DFT results

Cd3HgZn2Se6 (Cm); r2SCAN; orientationally averaged effective hole mass (harmonic average) 0.225 m0
Pb3ZrTi2O9 (P4/mmm); PBE+U; effective mass of electrons 0.98 m0
W3NbS8 (P-6m2); GFN1-xTB (tight binding); second-order elastic constant C33 85.68 GPa; second-order elastic constant C44 6.46 GPa
tetragonal Nb4N3, -2.4% (001) biaxial strain; PBEsol; average volume per atom 11.2 Å³ per atom
Ho2YCo2Si3 (Cmcm); PBE; length of lattice vector a 4.079 Å; lattice constant b 10.40 Å; c 13.56 Å
CeCoSi (P4/nmm); PBEsol; formation energy per atom -0.67 eV per atom
MnTiN2 (P63/mmc); PBEsol (remark: not the ground state); average volume per atom 8.7 Å³ per atom
ordered Mg0.5Cd0.5F2 (Cmmm), +0.5% (001) biaxial strain; PBEsol; strain energy per atom 0.147 meV atom⁻¹; mean in-plane stress (negative in compression) 0.690 GPa